First-principles data

| Formula | Symmetry | System | Theory | Remark | Result |
|---|---|---|---|---|---|
| SiN2 | No. 205 | W_Si defect, on 1 of 16 sublattice sites | r2SCAN | - | cell spin magnetic moment 2 μB |
| NdP | Fm-3m | Ca substituting for Nd, 1 in 16 | r2SCAN | doubtful | cell spin magnetic moment 45.56 μB; largest atomic spin magnetic moment 3.043 μB |
| rutile-type ZrO2 | P42/mnm | neutral H interstitial, 24-atom cell | LDA | doubtful | cell spin magnetic moment 0.004 μB; largest atomic spin magnetic moment 0.001 μB |
| Pb3TiO5 | P21 | Ag substituting for Pb (site 2 of 3), 16.7% Ag | mBJ | - | cell spin magnetic moment 1 μB; largest atomic spin magnetic moment 0.461 μB |
| NaLa2TlTe4 | P2/m | Cd substituting for Tl, 1 in 4 | r2SCAN+rVV10 | doubtful | cell spin magnetic moment 0.952 μB |
| InNbO4 | P2/c | Pb substituting for Nb, 1 in 4 | r2SCAN+rVV10 | - | cell spin magnetic moment 1 μB; largest atomic spin magnetic moment 0.133 μB |
| zinc-blende cadmium sulfide | No. 216 | Pt_Cd defect, on 1 of 16 sublattice sites | r2SCAN | - | cell spin magnetic moment 1.998 μB; largest atomic spin magnetic moment 0.967 μB |
| zinc-blende ZnS | F-43m | Re substituting for Zn, 25% Re | TM | doubtful: the moment doesn't fit the electron count, so bands are partly filled on this k-mesh | cell spin magnetic moment 0.759 μB; largest atomic spin magnetic moment 0.419 μB |
| Rb3FeO3 | No. 12 | In_Fe defect, on 1 of 4 sublattice sites | vdW-DF-cx | - | cell spin magnetic moment 5 μB; largest atomic spin magnetic moment 3.752 μB |
| MgBeSe2 | No. 8 | Cl_Se defect (next to 1 Be), on 1 of 24 sublattice sites | r2SCAN+D3(BJ)-ATM | - | cell spin magnetic moment 1 μB; largest atomic spin magnetic moment 0.187 μB |
| SeO2 | Pmc21 | Sb substituting for Se (site 2 of 2), 1 in 8 | PBEsol+D3(BJ) | - | cell spin magnetic moment 1 μB; largest atomic spin magnetic moment 0.187 μB |
| NaCa2AgBr6 | R3 | Lu substituting for Ca (site 1 of 2), 1 in 6 | r2SCAN | - | cell spin magnetic moment 1 μB; largest atomic spin magnetic moment 0.286 μB |
| B4P2AsSb | No. 160 | neutral Vac_P defect (site 2 of 2), periodic cell with 72 atoms | PBEsol | doubtful: the moment doesn't fit the electron count, so bands are partly filled on this k-mesh | cell spin magnetic moment 0.760 μB; largest atomic spin magnetic moment 0.083 μB |
| HPbOI | No. 62 | Sb_Pb defect, Sb doping level: 25% | PBEsol | - | cell spin magnetic moment 0.997 μB; largest atomic spin magnetic moment 0.186 μB |
| La2MoO6 | P21/c | neutral O vacancy (site 3 of 3), 36-atom cell | r2SCAN | doubtful: two programs disagree under PBEsol | cell spin magnetic moment 2 μB; largest atomic spin magnetic moment 0.477 μB |
| Cu2MnSiSe4 | No. 121 | neutral Li_i defect, periodic cell with 32 atoms | r2SCAN+rVV10 | - | cell spin magnetic moment 19.07 μB; largest atomic spin magnetic moment 4.315 μB |